First-principles data

crystal & space group & system & method & remark & result \\
\hline
monoclinic HfO2 & - & Nb_{Hf}–Sc_{Hf}, spin-1/2 center with charge +1 and roughly C1 symmetry & HSE06 & - & sum of Hf atomic spin populations -0.03 electrons; sum of Nb atomic spin populations 0.00 electrons; sum of O atomic spin populations 1.04 electrons; sum of Sc atomic spin populations -0.01 electrons \\
the gas-phase abstraction WF6 + GeH3 → WF5 + GeH3F & - & - & CCSD(T)//ωB97X-D3(BJ) & the same calculation in ωB97M-V missed its lab check on transition metals' reaction enthalpies; strong spin-orbit coupling is left out & H(products) − H(reactants) at 298 K -33.7 kJ mol⁻¹ \\
AlCl3* on Al/Ni-terminated NiAl(110) precovered with 8.5 CO/nm² & - & supercell area of 0.94 nm² & optB88-vdW//rev-vdW-DF2 & a rough estimate, and no saddle; the path's top lies elsewhere & energy required to push the molecule through the adsorbed layer, relative to the gas 0.48 eV \\
structurally rearranged OH-functionalized amorphous Ta2O5 that has adsorbed 1.6 HCl molecules per square nanometer & - & removal of one surface atom as H2O(g), 1.27 nm² supercell & HSE06//r2SCAN+rVV10 & not checked against measurements; an upper bound; one patch of a glass that a learned potential made; the starting surface has a lower form & E_removal (easiest site found, any ligands from the surface) 0.61 eV \\
In2O3 (amorphous) & - & In atom (bonded to 6 O at 2.11 to 2.39 Å), non-defective cell, melt-quench realization 5 & HSE06 on r2SCAN geometries & such values missed their lab check, which had only other elements; a learned potential made the glass & ¹¹⁵In quadrupolar coupling constant C_Q -117 MHz \\
amorphous Ga-Zn oxide (Ga:Zn = 1:2) & - & O atom (bonded to 4 Zn; 3.16 Å from the defect) at an O vacancy holding two H (charge +2; as one H on metal and a hydroxyl; the missing O was bonded to 4 Zn; nearest metals Zn at 1.8 Å, Zn at 1.9 Å, Zn at 2.1 Å, Zn at 2.4 Å and Zn at 3.4 Å) & HSE06 on r2SCAN geometries & such values missed their lab check; a learned potential made the glass; the sign means little, as η is near 1 & ¹⁷O C_Q 2.29 MHz \\
4H-SiC & - & S_{C}–C_{i}, 4H polytype, charge +1, spin 1/2, on the hexagonal site of C, about C1 symmetry, nucleus: C with 4 Si at 1.86 to 1.89 Å, 2.91 Å from the atom with the most spin & r2SCAN on HSE06 geometries & in a test radical the isotropic part was over 25% off the all-electron value & carbon-13 contact hyperfine coupling 23.6 MHz; b(¹³C) (where A∥ = a + 2b) 2.84 MHz \\
wurtzite AlN & P63mc & Zn on Al's site next to Zn on Al's site, charge +1, spin 3/2, about Cs symmetry, nucleus: Al with 4 N at 1.86 to 1.89 Å, 1.89 Å from the atom with the most spin & r2SCAN on HSE06 geometries & the isotropic part lacks core polarization & isotropic ²⁷Al HFCC -13.9 MHz; ²⁷Al anisotropic hyperfine constant b (A∥ = a + 2b) 0.39 MHz \\
single Cr adatom at a type-A step edge (square microfacet) of Pt(111) & - & - & r2SCAN+rVV10 & the slab's magnetism may be an artefact & energy at the lower step edge relative to the terrace -0.951 eV \\
amorphous Ga-Zn-O with Ga:Zn = 5:1 & - & Zn atom (bonded to 4 O; 2.76 Å from the defect) at interstitial H (charge -1; as H on metal; nearest metals Ga at 1.6 Å, Zn at 2.2 Å, Zn at 2.8 Å, Ga at 2.9 Å and Ga at 3.0 Å) & LAK on r2SCAN geometries & such values missed their lab check; a learned potential made the glass; usually not the lowest form at this charge & ⁶⁷Zn quadrupolar coupling constant C_Q 21.6 MHz \\
amorphous mixed oxide of indium, gallium and zinc in the atomic proportions 2:1:2 & - & O atom (bonded to 1 In and 2 Ga; 3.19 Å from the defect) at an O vacancy (charge +2; the missing O was bonded to 2 In and 1 Ga; nearest metals Ga at 2.0 Å, In at 2.4 Å, In at 2.4 Å, Zn at 3.1 Å and Ga at 3.3 Å) & r2SCAN & not checked against measurements; a learned potential made the glass; without the cell's charged background, about 0.2 eV higher per unit of positive charge; with the core hole its sign may differ & O 1s XPS binding energy shift (initial-state approximation) referenced to the mean of all O sites in the defect-free film 0.70 eV; initial-state oxygen 1s core-electron binding energy minus that of the same atom without the defect 0.28 eV \\
surface reaction CCHCHCCHC(ads) → CCHCHC(ads) + CHC(ads) on CO-covered Rh(111) (4.0 CO per nm²) & - & supercell area of 1.01 nm² & rev-vdW-DF2 & - & carbon–carbon distance in the transition structure (bond being broken) 2.12 Å; modulus of the imaginary harmonic frequency of the transition structure on a rigid slab 370 1/cm; net Bader charge of the adsorbate at the transition state -0.72 e; ΔZPE‡ (forward) -0.11 eV \\